Calculated properties

[r2SCAN meta-GGA] gallium(III) nitride (P6_3mc), ordered alloy with Sc substituting for 1 of 2 Ga atoms, B4 (wurtzite) lattice, electrically neutral P3m1 cell of GaScN2, layered ordering with all-Sc (0001) planes, [-12-10] shear deformation on (10-10), all other stresses held at zero (remark: not checked against measurements; earlier instabilities weren't tested): ideal shear strength (first peak of the true stress) = 8.26 GPa, engineering shear strain at the peak stress = 17.5 %, change in the ideal shear strength from the pure host's = -60.1 %
[RPBE] AlN (P63mc), wurtzite structure, in shear on (10-10) along [-12-10], other stresses relaxed (remark: the same calculation in r2SCAN missed its lab check): ideal shear strength (first peak of the true stress) = 18.0 GPa
[DFT (PBEsol)] C (Fd-3m), in shear on (111) along [-1-12], other stresses relaxed (remark: the same calculation in r2SCAN missed its lab check; the crystal gives way abruptly): ideal shear strength (first peak of the true stress) = 134.0 GPa